First-principles data

- Ni_Rh at the Σ3 (112)[1-10] STGB in CsCl-type RhAl, solute concentration at the boundary of 1 atom/0.87 nm²: r²SCAN (remark: not checked against measurements) solute segregation energy to the energetically preferred site from a substitutional site in bulk RhAl (negative if bound) -0.40 eV